Computed values

When tetragonal Ti10Mn8FeRu (I4/mmm, tetragonal) is calculated with BEEF-vdW (remark: doubtful: it includes the strain energy of another functional's geometry), the E_mix (ref. Ti5Mn4Fe and Ti5Mn4Ru, both P4/mmm) is 2.869 meV/atom.